Simulation summary

(111)-oriented polar orthorhombic Hf0.5Zr0.5O2 (space group Pca2_1) between short-circuited (0001)-oriented ruthenium electrodes, 6 cation planes thick, ordered alloy, hcp Ru strained to fit the film, abrupt single-domain model, polarization counted from cubic fluorite, with Nb in place of the metal of the electrode's first plane at its top interface, polarized away from the top interface, at the interface that the polarization points away from / r2SCAN+rVV10 (remark: not checked against measurements) / areal density of contacts between oxygen in the film and niobium in the electrode 22.1 per nm² / min. contact length (film O to electrode Nb) 2.18 Å / average O(film)–Nb(electrode) contact distance 2.31 Å / areal density of contacts between zirconium in the film and niobium in the electrode 17.7 per nm² / min. contact length (film Zr to electrode Nb) 3.06 Å / average Zr(film)–Nb(electrode) contact distance 3.45 Å